DFT results

B2GP-PLYP-D3(BJ)//ωB97X-D3(BJ) predicts that the gas-phase dissociative electron attachment e⁻ + OiPr → iPr + O⁻ (parent molecule: isopropoxyl radical) (remark: not checked against measurements) has a thermodynamic energy threshold E_thr at 0 K of 2.41 eV.
r²SCAN on HSE06 geometries predicts that a monovacancy (V(Ge)) in Ge (at the measured lattice, charge -1, spin 1/2, about Cs symmetry, nucleus: Ge with 4 Ge at 2.45 to 2.47 Å, 4.2 Å from the atom with the most spin, mean of 2 alike) (remark: probably depends on the cell's size; sensitive to the k-mesh; rough, as it's sensitive to the k-mesh; the isotropic part lacks core polarization) has an isotropic component of the germanium-73 hyperfine tensor of -7.34 MHz and a ⁷³Ge axial hyperfine parameter b (defined by A∥ = a + 2b) of -2.28 MHz.
harmonic transition-state theory on optB88-vdW//rev-vdW-DF2 gives the reaction TiCpCl3* → Ti(cyclo[CCHCHCHCH])Cl3* + H* on Si-terminated C54-TiSi2(111) precovered with 8.8 Cl per nm² (lateral cell area: 1.36 nm²) (remark: the same calculation in rev-vdW-DF2 missed its lab check on clean surfaces' barriers; the barrier may be too high, as the path starts above the reactants' lowest state; the surface itself rearranges; counts from the reactant's rearranged layer; the top may be too high, as its layer is in a higher form than the reactant's; the search may have missed a lower arrangement of the layer; may include a further rebuilding of the surface; may be too fast, as any rise to the separated fragments isn't counted) a log10(reaction probability per collision from the gas) at 300 °C, site blocking by the layer ignored of -19.6.
transition-state theory on RPBE//r²SCAN+rVV10 predicts that the reaction O-AlBr2* + H → O-AlBr* + HBr (ligand's removal by a hydrogen atom; following O-H* + AlBr3 → O-AlBr2* + HBr; the grafted Al is bonded to one O and one OH of the surface) on α-cristobalite SiO2(101) with 4.9 single silanols per nm² (1.63 nm² cell) (remark: not checked against measurements; the products lie above the transition state) has a lg(r/s⁻¹) per vacant site for reaction from the gas phase at 100 °C and 1 Torr of -2.6, a lg(r/s⁻¹) per vacant site for reaction from the gas phase at 200 °C and 1 Torr of -1.0, a lg(r/s⁻¹) per vacant site for reaction from the gas phase at 300 °C and 1 Torr of 0.0 and a lg(r/s⁻¹) per vacant site for reaction from the gas phase at 400 °C and 1 Torr of 0.7.
HSE06 on r²SCAN geometries gives an H atom (neighbours Zn at 1.92 Å (which has 5 O), In at 1.97 Å (4 O); nearest O at 2.37 and 2.57 Å) with the most spin in its sphere at interstitial H (charge 0; as H on metal; nearest metals Zn at 1.9 Å, In at 2.0 Å, Ga at 2.6 Å, In at 2.9 Å and Zn at 3.0 Å) in amorphous phase of In-Ga-Zn-O with 3:1:2 cation stoichiometry (remark: a learned potential made the glass; the structure isn't a minimum in HSE06; this form is never the stable one in HSE06) a N_s↑ − N_s↓ in the atom's PAW sphere of 0.219 electrons.
r2SCAN gives the fcc Al(111) / C11b MoSi2(110) junction (listed from the bottom up, matched at 7:3 surface cells, strained by up to 2.5%, each crystal's close-packed rows turned from the last one's by 19°) (remark: an idealized interface) a lower aluminum net Bader charge per unit area of 6.2 e/nm² and a net Bader charge per area of the upper MoSi2 of -6.2 e/nm².
r²SCAN-D4//PBE0-D3(BJ) predicts that the gas-phase reaction GeMe3(NHiPr) → GeMe3(NH2) + propene (remark: not checked against measurements) has a 298 K reaction enthalpy of 65.8 kJ mol⁻¹.
r²SCAN on r²SCAN+rVV10 geometries gives a C atom (in C6H15O3Si; bonded to 3 H and C; one of 3 alike) of the adsorbed product of the step N-H* + Si(OEt)4 → N-Si(OEt)3* + EtOH on (0001)-oriented β-Si3N4 with surface concentrations of 6.0 × 10¹⁴ NH2/cm² and 6.0 × 10¹⁴ NH/cm² (coverage 0.67 × 10¹⁴ cm⁻²) (remark: the product may have lower forms) a ground-state QTAIM charge of C of -0.02 e, a Bader charge on core-ionised C, counting the hole's positive charge of -1.10 e, a Bader electrons gained by the adsorbate upon core-hole creation (overestimates the charge transfer) of 0.07 and an initial-state ΔBE(C 1s) range across like atoms (max − min) of 0.16 eV.
r²SCAN-D4//ωB97X-D3(BJ) predicts that Cl⁻ production by DEA to gas-phase InOCl with InO as the neutral fragment (remark: not checked against measurements) has a thermodynamic energy threshold E_thr at 0 K of -0.25 eV.
r²SCAN ΔSCF on r²SCAN+rVV10 geometries predicts that a surface Si atom (bonded to 3 Si, and to O of the adsorbate; 0.5 Å below the adsorbate-free surface's top heavy atom) beside intact adsorbed W(CO)6 on clean Si(100)-p(2×2) with buckled dimers (coverage 0.85 × 10¹⁴ cm⁻²) (remark: its lab check passed, but had no case like this; at best metastable, as a reacted form is lower) has a Si 2p3/2 BE (vs. E_vac of the adsorbate-free surface, one-point calibration to experiment) of 104.90 eV, a Si 2p3/2 BE shift from the substrate signal of 0.65 eV, a ΔBE_initial(Si 2p3/2) vs. substrate peak of 0.55 eV and a ΔBE_final(Si 2p3/2) vs. substrate peak of 0.10 eV.
r²SCAN+rVV10 gives rock-salt AlN doped with 50 at.% Cr (cation basis) (stress-free, Al24Cr24N48 SQS supercell, one configuration) (remark: this method missed its lab check; an electronic state is unsure; a structure has almost no gap, so the k-mesh may be too coarse; sensitive to the k-mesh or electronic state) a relative energy with respect to the wurtzite phase of -250.0 meV per formula unit.
r²SCAN+rVV10 predicts that Be and Sn co-doped wurtzite AlN (8.33% and 8.33% of cation sites, respectively) (stress-free, Al40Be4Sn4N48 SQS supercell, one configuration) has a low-frequency dielectric constant for E ⊥ c, clamped cell of 8.58 and a c-axis static dielectric constant, strain-clamped of 10.32.
ωB97M-V/SMD//B3LYP-D4 gives the aqueous cleavage of the Si-Si bond of Si(SiH3)2(OH)-SiH3 (a cluster model of silicon) by water (helped by H3PO4) (3 further explicit waters, etchant at 1 mol/L, direct path with no adduct) (remark: this method missed its lab check; the change with temperature is unreliable) a maximum Gibbs energy rise from the reactants or any minimum to a later transition state at 80 °C of 136.3 kJ mol⁻¹, a log10(k_Eyring/s⁻¹) per bond at 80 °C with 1 mol/L etchant of -7.3, a maximum Gibbs energy rise from the reactants or any minimum to a later transition state at 160 °C of 153.4 kJ mol⁻¹ and a log10(k_Eyring/s⁻¹) per bond at 160 °C with 1 mol/L etchant of -5.5.
r2SCAN gives rock-salt Al0.83Sc0.17N doped with 4.17 at.% La (cation basis) (stress-free, Al38Sc8La2N48 SQS supercell, one configuration) (remark: not checked against measurements) a cell parameter a of 4.218 angstrom.
rev-vdW-DF2//r²SCAN+rVV10 predicts that the reaction Mg* + BBr3(g) → [1 B in Mg's place, with 1 Br adsorbed]* + MgBr2(g) at a top Mg atom (originally bonded to 5 O) on pristine MgO(100) surface (A = 1.41 nm² per surface cell) (remark: not checked against measurements) has an energy change of the conversion reaction of 0.20 eV.
PBEsol on HSE06 geometries predicts that the iron-vacancy pair (Fe(Ga)–V(N)) in GaN (charge +1, spin 5/2, about Cs symmetry, nucleus: Ga with 3 N at 1.92 Å, 3.23 Å from the atom with the most spin) has a nuclear quadrupole coupling constant (NQCC) of gallium-69 of 56.7 MHz and a Voronoi spin population of the atom of 0.042 electrons.